Calculated properties

Crystal  Space group  Method  Calculated energy band gap [eV]
tetragonal Nb8Au  No. 139  HSE06  0.0